[r2SCAN+rVV10] OSG (SiCOH) with one methyl group per three Si atoms (modeled as Si30C10O55H30), one CO molecule, at the bottleneck of one simulation cell, centered 1.78 Å from the nearest atom of the unperturbed glass, shortest guest–host contact O···H 2.46 Å (remark: the glass is a bond-switching model; the gas only turns or shifts at the saddle; the top is approximate, as no saddle converged): site-to-site jump distance across the barrier = 0.1 angstrom, max net atomic shift over the hop (glass atoms only) = 0.1 angstrom, barrier height of that single hop above the higher of its two minima, at coarser numerical settings = 0.25 eV, diffusion barrier of that individual hop from its more stable site, with coarser settings = 0.25 eV
[r2SCAN+rVV10] hydrogenated a-SiCN containing 39 atom % H (Si36N22C28H54 supercell), one CO molecule, at one cell's bottleneck, in a ring of 12 Si, 5 C and 7 N atoms, centred 1.38 Å from the nearest atom of the undisturbed glass, closest contact C to H 2.02 Å (remark: the glass is a bond-switching model; for the intact gas, which may also react with the glass): site-to-site jump distance across the barrier = 7.6 angstrom, max net atomic shift over the hop (glass atoms only) = 0.4 angstrom, barrier height of that single hop above the higher of its two minima, at coarser numerical settings = 1.48 eV, diffusion barrier of that individual hop from its more stable site, with coarser settings = 1.69 eV
[r2SCAN+rVV10] Si42C10O64 model of amorphous silicon oxycarbide containing 9 at.% carbon and no hydrogen, one H2 molecule, single-cell bottleneck in a ring containing 7 silicon and 7 oxygen atoms, center-to-nearest-atom distance 2.3 Å in the pristine glass, closest approach 2.21 Å between H and O (remark: the glass is a bond-switching model): site-to-site jump distance across the barrier = 5.9 angstrom, max net atomic shift over the hop (glass atoms only) = 0.0 angstrom, barrier height of that single hop above the higher of its two minima, at coarser numerical settings = 0.28 eV, diffusion barrier of that individual hop from its more stable site, with coarser settings = 0.29 eV
[r2SCAN+rVV10] organosilicate glass (SiCOH) with 25% of its bridges as Si-CH2-Si (Si32C16O48H32 model), one N2 molecule, in the ring of 9 Si, 3 C and 6 O atoms forming one cell's bottleneck, centered 0.67 Å from the closest atom of the undeformed glass, with a closest contact of 2.25 Å between N and H (remark: the glass is a bond-switching model): site-to-site jump distance across the barrier = 9.4 angstrom, max net atomic shift over the hop (glass atoms only) = 0.1 angstrom, barrier height of that single hop above the higher of its two minima, at coarser numerical settings = 1.35 eV, diffusion barrier of that individual hop from its more stable site, with coarser settings = 1.36 eV
[r2SCAN+rVV10] amorphous phase of Al3O3N, one H2 molecule, at one cell's limiting aperture, a ring window of 5 Al, 2 N and 3 O atoms, centered 1.67 Å from the closest atom of the undeformed glass, nearest contact H–O 1.71 Å (remark: a learned potential made the glass; bonds of the glass change; for the intact gas, which may also react with the glass): site-to-site jump distance across the barrier = 3.4 angstrom, max net atomic shift over the hop (glass atoms only) = 0.5 angstrom, barrier height of that single hop above the higher of its two minima, at coarser numerical settings = 0.84 eV, diffusion barrier of that individual hop from its more stable site, with coarser settings = 1.53 eV
[r2SCAN+rVV10] a-SiO2 (1 OH per 6 Si, Si36O75H6 supercell), one Kr atom, at the bottleneck of one simulation cell, centered 0.87 Å from the nearest atom of the unperturbed glass, shortest guest–host contact Kr···H 2.74 Å (remark: the glass is a bond-switching model): site-to-site jump distance across the barrier = 5.8 angstrom, max net atomic shift over the hop (glass atoms only) = 1.1 angstrom, barrier height of that single hop above the higher of its two minima, at coarser numerical settings = 0.52 eV, diffusion barrier of that individual hop from its more stable site, with coarser settings = 1.12 eV
[r2SCAN+rVV10] porous organosilicate glass (SiCOH) with a CH3:Si ratio of 2:3 (Si27C18O45H54 model), one HCl molecule, in the limiting constriction of one cell, whose centre lies 3.18 Å from the nearest atom of the undistorted network, shortest contact 2.12 Å for H···H (remark: the glass is a bond-switching model; the top is approximate, as no saddle converged): site-to-site jump distance across the barrier = 3.2 angstrom, max net atomic shift over the hop (glass atoms only) = 0.4 angstrom, barrier height of that single hop above the higher of its two minima, at coarser numerical settings = 0.01 eV, diffusion barrier of that individual hop from its more stable site, with coarser settings = 0.02 eV
[r2SCAN+rVV10] amorphous phase of ZrO2, one N2 molecule, single-cell bottleneck in a ring containing 5 zirconium and 5 oxygen atoms, center-to-nearest-atom distance 1.2 Å in the pristine glass, closest approach 2.21 Å between N and O (remark: a learned potential made the glass; bonds of the glass change; for the intact gas, which may also react with the glass): site-to-site jump distance across the barrier = 4.8 angstrom, max net atomic shift over the hop (glass atoms only) = 2.0 angstrom, barrier height of that single hop above the higher of its two minima, at coarser numerical settings = 0.73 eV, diffusion barrier of that individual hop from its more stable site, with coarser settings = 3.44 eV
[r2SCAN+rVV10] amorphous Si40O40N18C10H14 cell representing SiOCN with 11 at.% H, one Xe atom, at one cell's limiting aperture, a ring window of 7 Si, 2 N and 5 O atoms, centered 1.79 Å from the closest atom of the undeformed glass, nearest contact Xe–O 2.66 Å (remark: the glass is a bond-switching model): site-to-site jump distance across the barrier = 8.9 angstrom, max net atomic shift over the hop (glass atoms only) = 0.2 angstrom, barrier height of that single hop above the higher of its two minima, at coarser numerical settings = 5.16 eV, diffusion barrier of that individual hop from its more stable site, with coarser settings = 5.17 eV
[r2SCAN+rVV10] amorphous fluorinated silicon oxide (SiOF) with 7 at.% fluorine (simulation cell Si36F8O68), one NH3 molecule, single-cell bottleneck in a ring containing 8 silicon and 8 oxygen atoms, center-to-nearest-atom distance 1.71 Å in the pristine glass, closest approach 2.15 Å between H and O (remark: the glass is a bond-switching model; a lower path may be missing): site-to-site jump distance across the barrier = 2.5 angstrom, max net atomic shift over the hop (glass atoms only) = 1.1 angstrom, barrier height of that single hop above the higher of its two minima, at coarser numerical settings = 0.06 eV, diffusion barrier of that individual hop from its more stable site, with coarser settings = 0.82 eV
[r2SCAN+rVV10] amorphous sp²-BN, one Xe atom, in a ring of 7 B and 7 N atoms at the bottleneck of a single cell, with a closest contact of 2.44 Å (Xe–B), centered 1.55 Å from the nearest atom in the unperturbed amorphous structure (remark: the glass is a bond-switching model; bonds of the glass change): site-to-site jump distance across the barrier = 5.0 angstrom, max net atomic shift over the hop (glass atoms only) = 0.9 angstrom, barrier height of that single hop above the higher of its two minima, at coarser numerical settings = 0.85 eV, diffusion barrier of that individual hop from its more stable site, with coarser settings = 6.14 eV
[r2SCAN+rVV10] Si40C44H60 model of a-SiC:H at 42 at% H, one Ne atom, bottleneck of one cell, ring atoms: 9 Si and 9 C, center to nearest atom of unperturbed glass: 1.67 Å, shortest contact: 2.05 Å for Ne–H (remark: the glass is a bond-switching model): site-to-site jump distance across the barrier = 4.6 angstrom, max net atomic shift over the hop (glass atoms only) = 1.7 angstrom, barrier height of that single hop above the higher of its two minima, at coarser numerical settings = 0.75 eV, diffusion barrier of that individual hop from its more stable site, with coarser settings = 0.96 eV
[r2SCAN+rVV10] densified amorphous SiO2, one N2 molecule, at one cell's bottleneck, in a ring of 8 Si and 8 O atoms, centred 1.95 Å from the nearest atom of the undisturbed glass, closest contact N to O 2.39 Å (remark: the glass is a bond-switching model): site-to-site jump distance across the barrier = 6.0 angstrom, max net atomic shift over the hop (glass atoms only) = 0.3 angstrom, barrier height of that single hop above the higher of its two minima, at coarser numerical settings = 1.04 eV, diffusion barrier of that individual hop from its more stable site, with coarser settings = 1.59 eV
[r2SCAN+rVV10] hydrogenated amorphous silicon carbonitride (SiCN:H) with 21% H (modelled as Si46N32C26H28), one CO molecule, at one cell's bottleneck, in a ring of 9 Si, 4 C and 5 N atoms, centred 1.4 Å from the nearest atom of the undisturbed glass, closest contact O to H 1.93 Å (remark: the glass is a bond-switching model; for the intact gas, which may also react with the glass): site-to-site jump distance across the barrier = 5.5 angstrom, max net atomic shift over the hop (glass atoms only) = 0.3 angstrom, barrier height of that single hop above the higher of its two minima, at coarser numerical settings = 1.43 eV, diffusion barrier of that individual hop from its more stable site, with coarser settings = 1.96 eV
[r2SCAN+rVV10] hydrogenated amorphous carbon with 36 atomic percent hydrogen (simulated as C96H54), one HF molecule, at the diffusion bottleneck of one model cell, within a ring of 21 carbon atoms, centred 1.37 Å from the nearest atom of the undistorted glass, with a closest contact of 1.56 Å between H and H (remark: the glass is a bond-switching model): site-to-site jump distance across the barrier = 5.0 angstrom, max net atomic shift over the hop (glass atoms only) = 0.3 angstrom, barrier height of that single hop above the higher of its two minima, at coarser numerical settings = 0.92 eV, diffusion barrier of that individual hop from its more stable site, with coarser settings = 1.16 eV
[r2SCAN+rVV10] B/P co-doped amorphous silica (3 B and 2 P per 14 Si, Si28B6P4O75 supercell), one Kr atom, at one cell's limiting aperture, a ring window of 5 Si, 2 P and 7 O atoms, centered 0.89 Å from the closest atom of the undeformed glass, nearest contact Kr–O 2.79 Å (remark: the glass is a bond-switching model; bonds of the glass change; counted from a lower form of the glass): site-to-site jump distance across the barrier = 6.3 angstrom, max net atomic shift over the hop (glass atoms only) = 0.4 angstrom, barrier height of that single hop above the higher of its two minima, at coarser numerical settings = 1.07 eV, diffusion barrier of that individual hop from its more stable site, with coarser settings = 1.30 eV
[r2SCAN+rVV10] amorphous H12Si108 (a-Si:H, 10 at.% H), one CH4 molecule, limiting constriction of one cell, ring size 11 (all Si), centered 2.05 Å from the closest atom of the pristine network, d_min(H–Si) = 1.78 Å (remark: a learned potential made the glass; bonds of the glass change; a lower path may be missing): site-to-site jump distance across the barrier = 1.8 angstrom, max net atomic shift over the hop (glass atoms only) = 1.5 angstrom, barrier height of that single hop above the higher of its two minima, at coarser numerical settings = 0.27 eV, diffusion barrier of that individual hop from its more stable site, with coarser settings = 1.75 eV
[r2SCAN+rVV10] amorphous phase of HfO2, one He atom, in a ring of 4 Hf and 4 O atoms at the bottleneck of a single cell, with a closest contact of 2.06 Å (He–Hf), centered 1.2 Å from the nearest atom in the unperturbed amorphous structure (remark: a learned potential made the glass; bonds of the glass change): site-to-site jump distance across the barrier = 4.1 angstrom, max net atomic shift over the hop (glass atoms only) = 0.2 angstrom, barrier height of that single hop above the higher of its two minima, at coarser numerical settings = 0.74 eV, diffusion barrier of that individual hop from its more stable site, with coarser settings = 1.05 eV
[r2SCAN+rVV10] amorphous phosphosilicate with a 1:8 phosphorus-to-silicon atom ratio (represented by Si32P4O74), one CO molecule, at one cell's limiting aperture, a ring window of 9 Si, 1 P and 10 O atoms, centered 2.13 Å from the closest atom of the undeformed glass, nearest contact C–O 2.47 Å (remark: the glass is a bond-switching model): site-to-site jump distance across the barrier = 6.6 angstrom, max net atomic shift over the hop (glass atoms only) = 0.2 angstrom, barrier height of that single hop above the higher of its two minima, at coarser numerical settings = 0.62 eV, diffusion barrier of that individual hop from its more stable site, with coarser settings = 0.97 eV
[r2SCAN+rVV10] amorphous phase of Si2N2O, one Ne atom, at one cell's limiting aperture, a ring window of 5 Si, 4 N and 1 O atoms, centered 1.85 Å from the closest atom of the undeformed glass, nearest contact Ne–O 2.19 Å (remark: a learned potential made the glass): site-to-site jump distance across the barrier = 4.8 angstrom, max net atomic shift over the hop (glass atoms only) = 0.1 angstrom, barrier height of that single hop above the higher of its two minima, at coarser numerical settings = 2.04 eV, diffusion barrier of that individual hop from its more stable site, with coarser settings = 2.11 eV
[r2SCAN+rVV10] amorphous phase of Si4O5N2, one Cl2 molecule, at one cell's limiting aperture, a ring window of 8 Si, 2 N and 6 O atoms, centered 1.82 Å from the closest atom of the undeformed glass, nearest contact Cl–O 2.64 Å (remark: a learned potential made the glass; for the intact gas, which may also react with the glass): site-to-site jump distance across the barrier = 4.3 angstrom, max net atomic shift over the hop (glass atoms only) = 1.0 angstrom, barrier height of that single hop above the higher of its two minima, at coarser numerical settings = 0.29 eV, diffusion barrier of that individual hop from its more stable site, with coarser settings = 1.87 eV
[r2SCAN+rVV10] amorphous phase of Al2SiO5, one He atom, at one cell's limiting aperture, a ring window of 3 Al, 3 Si and 6 O atoms, centered 1.84 Å from the closest atom of the undeformed glass, nearest contact He–O 2.15 Å (remark: a learned potential made the glass): site-to-site jump distance across the barrier = 6.0 angstrom, max net atomic shift over the hop (glass atoms only) = 0.1 angstrom, barrier height of that single hop above the higher of its two minima, at coarser numerical settings = 0.71 eV, diffusion barrier of that individual hop from its more stable site, with coarser settings = 0.89 eV
[r2SCAN+rVV10] amorphous phase of Ta2O5, one N2 molecule, single-cell bottleneck in a ring containing 5 tantalum and 5 oxygen atoms, center-to-nearest-atom distance 1.86 Å in the pristine glass, closest approach 2.59 Å between N and O (remark: a learned potential made the glass): site-to-site jump distance across the barrier = 5.7 angstrom, max net atomic shift over the hop (glass atoms only) = 0.2 angstrom, barrier height of that single hop above the higher of its two minima, at coarser numerical settings = 0.97 eV, diffusion barrier of that individual hop from its more stable site, with coarser settings = 1.38 eV
[r2SCAN+rVV10] amorphous Si28B24N54C8H10 cell representing SiBCN with 8 at.% H, one Kr atom, at one cell's bottleneck, in a ring of 5 Si, 2 B, 2 C and 5 N atoms, centred 1.85 Å from the nearest atom of the undisturbed glass, closest contact Kr to B 2.52 Å (remark: the glass is a bond-switching model): site-to-site jump distance across the barrier = 10.9 angstrom, max net atomic shift over the hop (glass atoms only) = 0.0 angstrom, barrier height of that single hop above the higher of its two minima, at coarser numerical settings = 2.44 eV, diffusion barrier of that individual hop from its more stable site, with coarser settings = 2.44 eV